First-principles data

Q: What does PBEsol on r²SCAN+rVV10 geometries give for an unsupported 6-cation-layer (001) slab cleaved from ferroelectric o-ZrO2 (Pca21) (biaxially strained by +3%, positive and negative faces capped with OH⁻ and H⁺ respectively, 1 of each per 28 Å² cell, polar axis [001]) (remark: not checked against measurements)?
A: The energy of the equally strained crystal that it was cut from relative to the bulk monoclinic (P21/c) phase without strain is 138.3 meV per cation.

Q: What does LDA on r²SCAN+rVV10 geometries give for a free-standing (100) film of 6 cation layers cut from non-polar orthorhombic (Pbcn) Hf0.5Zr0.5O2 (indexed on a 4.9 × 5.7 × 5.2 Å cell, Hf and Zr in alternate planes, at -1.5% biaxial strain, bare) (remark: not checked against measurements)?
A: The energy of the equally strained crystal that it was cut from relative to the bulk monoclinic (P21/c) phase without strain is 189.2 meV per cation.

Q: What does one-shot HSE06 on r²SCAN+rVV10 orbitals and geometries give for a freestanding HfO2 thin film with (111) surfaces and 5 cation layers derived from the cubic P-43m structure (at -3% biaxial strain, bare, held to its symmetry) (remark: not checked against measurements)?
A: The energy of the equally strained crystal that it was cut from relative to the bulk monoclinic (P21/c) phase without strain is 232.1 meV per cation.